DFT results

formula, symmetry, case, theory, result
hexagonal BaRh3Sn2, P6/mmm, "-3% (11-20) biaxial strain, out-of-plane dimension fixed", r2SCAN meta-GGA, "density of states within about 0.2 eV of the Fermi level 0.279 states/eV per atom; energy relative to the unstrained cell 39.08 meV/atom; mean in-plane stress, positive in tension -10.70 GPa"
orthorhombic Mo3V, Cmcm, -, vdW-DF2, density of states within about 0.2 eV of the Fermi level 0.606 states/eV per atom